## Ir(CH2CHCHCH)Cp adsorbed on Ir(100)
rev-vdW-DF2 results
remark: this method missed its lab check
E_f [reference phases: Ir(s), CH4(g), H2(g)]: 6.79 eV

## RhCl on P-precovered Rh(211) (3.7 P/nm²), periodic surface cell of 1.07 square nanometres
optB88-vdW//rev-vdW-DF2 results
remark: the same calculation in rev-vdW-DF2 missed its lab check on clean surfaces
E_f [reference phases: Rh(s), HCl(g), H2(g)]: -0.79 eV
ΔE_ads relative to the clean surface (positive = weaker adsorption): 0.41 eV